Task: estimate the GW (G0W0 from r2SCAN) result for SbNi2GaO6 in R3.
Answer: calculated smallest direct gap 2.659 eV